Within rVV10, a neutral missing S atom (site 5 of 7) in trigonal TaSn₃S₇Se (P3m1, no. 156) (36-atom cell) is found to have an electronic density of states near the Fermi level (within about 0.4 eV) of 0.208 states/eV per atom.
Within r2SCAN, orthorhombic Y₄AsSe₃ (Cmmm, no. 65) is found to have an electronic density of states near the Fermi level (within about 0.4 eV) of 0.419 states/eV per atom.
Within r2SCAN, a neutral S vacancy (site 4 of 4) in TaMoS4 (P1) (36-atom cell) is found to have an electronic density of states near the Fermi level (within about 0.4 eV) of 0.359 states/eV per atom.
A neutral In-on-Ni antisite (next to 4 In and 8 Ni) in tetragonal Ni₆InGa (P4/mmm, no. 123) (32-atom cell) was studied in PBEsol, where its electronic density of states near the Fermi level (within about 0.4 eV) equals 0.971 states/eV per atom, its spin polarisation near the Fermi level equals -17.89 % and its maximum atom-resolved spin moment equals 0.261 Bohr magnetons.
A Cl atom occupying a S lattice site in tetragonal ZrS (P4/nmm, no. 129) (1 in 16) was studied in HSE06, where its electronic density of states near the Fermi level (within about 0.4 eV) equals 0.467 states/eV per atom.
Within r2SCAN, a neutral missing Zn atom (site 2 of 2) in rhombohedral BaSrZn₂ (R3m, no. 160) (28-atom cell) is found to have an electronic density of states near the Fermi level (within about 0.4 eV) of 0.930 states/eV per atom.
Within r2SCAN, the neutral O interstitial in filled skutterudite EuFe₄P₁₂ (34-atom cell) is found to have an electronic density of states near the Fermi level (within about 0.4 eV) of 0.326 states/eV per atom, a spin polarisation near the Fermi level of 53.49 %, a total spin moment per cell of 12.2 Bohr magnetons and a maximum atom-resolved spin moment of 6.308 Bohr magnetons.
Within HSE06, Zr5Sb3S (P-31m) is found to have an electronic density of states near the Fermi level (within about 0.4 eV) of 0.447 states/eV per atom.
orthorhombic Co₇CuAg₂ (Amm2, no. 38) was studied in r2SCAN, where its electronic density of states near the Fermi level (within about 0.4 eV) equals 0.733 states/eV per atom, its spin polarisation near the Fermi level equals -66.46 %, its maximum atom-resolved spin moment equals 1.971 Bohr magnetons and its energy relative to the composition-weighted average of Co₇Ag₃ and Co₇Cu₃ in their Amm2 forms equals -18.59 meV atom⁻¹.
Within rev-vdW-DF2, Mg3IrCu2 (P-3m1) is found to have an electronic density of states near the Fermi level (within about 0.4 eV) of 0.317 states/eV per atom.
Within LDA, TiNbMo2Al12 (I4/mmm) is found to have an electronic density of states near the Fermi level (within about 0.4 eV) of 0.389 states/eV per atom.
monoclinic Y₅Ga₃ (C2/m, no. 12) was studied in LDA, where its electronic density of states near the Fermi level (within about 0.4 eV) equals 1.013 states/eV per atom.
Within HSE03, tetragonal Mg₂YPd₅ (I4/mmm, no. 139) is found to have an electronic density of states near the Fermi level (within about 0.4 eV) of 0.279 states/eV per atom.
When Fe3Ga (Fm-3m) is measured, the ordered moment is 1.5 μB (for Fe, 298 K, site A). D019 Fe₃Ga was studied in HSE06, where its electronic density of states near the Fermi level (within about 0.4 eV) equals 0.396 states/eV per atom, its spin polarisation near the Fermi level equals -42.97 % and its maximum atom-resolved spin moment equals 2.872 Bohr magnetons.
A neutral Te vacancy in Nb2Se3Te (P-6m2) (36-atom cell) was studied in vdW-DF-cx, where its electronic density of states near the Fermi level (within about 0.4 eV) equals 0.707 states/eV per atom.
trigonal CoCu₃In₆ (P3m1, no. 156) was studied in r2SCAN, where its electronic density of states near the Fermi level (within about 0.4 eV) equals 0.292 states/eV per atom.
Within r2SCAN, a Zr atom occupying a La lattice site in trigonal La₆RhCo₂ (P3̄1m, no. 162) (1 in 18) is found to have an electronic density of states near the Fermi level (within about 0.4 eV) of 0.933 states/eV per atom.
orthorhombic Sc₅Pd₄Si₆ (Immm, no. 71) was studied in rev-vdW-DF2, where its electronic density of states near the Fermi level (within about 0.4 eV) equals 0.340 states/eV per atom.
Within PBEsol, a Hf atom occupying a La lattice site in tetragonal LaScZn₂ (P4/mmm, no. 123) (1 in 8) is found to have an electronic density of states near the Fermi level (within about 0.4 eV) of 0.923 states/eV per atom.
Within r2SCAN+D3(BJ)-ATM, a Pt atom occupying a Pd lattice site (site 1 of 2) in D022 NbPd₃ (I4/mmm, no. 139) (1 in 27) is found to have an electronic density of states near the Fermi level (within about 0.4 eV) of 0.472 states/eV per atom.
monoclinic Au₃In₂Sn (P2₁/m, no. 11) was studied in r2SCAN, where its electronic density of states near the Fermi level (within about 0.4 eV) equals 0.305 states/eV per atom.
Zr4InN (P2/m) was studied in vdW-DF2 (remark: doubtful: the average over energy may be far from the value at the Fermi level itself, and can even change the other way), where its electronic density of states near the Fermi level (within about 0.4 eV) equals 0.766 states/eV per atom.
Within r2SCAN, a Sn atom occupying a Si lattice site in hexagonal Ti₂SiN (P6₃/mmc, no. 194) (1 in 8) is found to have an electronic density of states near the Fermi level (within about 0.4 eV) of 0.442 states/eV per atom.
A neutral N vacancy (site 3 of 4) in TaMo4CN4 (P3m1) (40-atom cell) was studied in PBEsol, where its electronic density of states near the Fermi level (within about 0.4 eV) equals 0.367 states/eV per atom.
hexagonal Sr₄Mg₃ (P6/mmm, no. 191) was studied in r2SCAN, where its electronic density of states near the Fermi level (within about 0.4 eV) equals 1.037 states/eV per atom.
Within r2SCAN, a neutral missing Cu atom in orthorhombic Pt₅Cu (Cmmm, no. 65) (36-atom cell) is found to have an electronic density of states near the Fermi level (within about 0.4 eV) of 0.995 states/eV per atom.
Within r2SCAN, Sn substituting for Ag (site 1 of 2) in 4H-Ag (P63/mmc) (1 in 36) (remark: doubtful) is found to have an electronic density of states near the Fermi level (within about 0.4 eV) of 0.249 states/eV per atom.
Within LDA, NbRu3Si2 (P4/mmm) (remark: doubtful) is found to have an electronic density of states near the Fermi level (within about 0.4 eV) of 0.560 states/eV per atom.
Within HSEsol, tetragonal Pd₉GaSn₂ (I4mm, no. 107) is found to have an electronic density of states near the Fermi level (within about 0.4 eV) of 0.285 states/eV per atom.
Within TASK, tetragonal YAu₂Ga₂ (I4/mmm, no. 139) is found to have an electronic density of states near the Fermi level (within about 0.4 eV) of 0.397 states/eV per atom.
A Li atom occupying a Si lattice site (next to 1 C) in monoclinic Ge₅Si₂C₉ (Pm, no. 6) (12.5% Li) was studied in r2SCAN, where its electronic density of states near the Fermi level (within about 0.4 eV) equals 0.144 states/eV per atom.
Within r2SCAN+SOC, a neutral missing Sc atom (site 1 of 2) in hexagonal Sc₄GaC₂Bi (P6̄m2, no. 187) (32-atom cell) is found to have an electronic density of states near the Fermi level (within about 0.4 eV) of 0.439 states/eV per atom.